- amorphous multicomponent oxide with In, Ga and Zn cations in a mole ratio of 3:2:1, O atom (bonded to 1 In and 2 Ga; 3.25 Å from the defect) at an O vacancy (charge 0; the missing O was bonded to 1 In and 2 Ga; nearest metals Ga at 1.5 Å, In at 1.9 Å, Ga at 2.2 Å, Ga at 3.4 Å and Ga at 3.5 Å): LAK on r²SCAN geometries (remark: such values missed their lab check; a learned potential made the glass) quadrupole coupling C_Q of ¹⁷O 4.75 MHz